Simulation summary

Compound & Case & Method & Mean tungsten-tungsten bond length to the surface before the kick [Å] & pre-kick mean O-W bond length to the surface [Å] & Average length of the W-O bonds within the group before the kick [Å] & Total Bader charge of the group before recoil [e] & Atoms-in-molecules (AIM) charge on the kicked W before the impulse [e] & Mean Bader charge on the bonded W neighbors before the kick [e] \\
\hline
O/W(110) at a coverage of 4.7 atoms/nm² & recoil ejection of WO2 from the surface, kick along the outward normal to the group WO2 as a whole with ligands that it shared with its neighbours, which has 10 W-W and 4 O-W bonds to the surface and whose W lies 1.15 Å below the highest atom, 0.85 nm² cell at 0 K & r²SCAN & 2.91 & 2.04 & 2.09 & -1.58 & 0.52 & 0.21 \\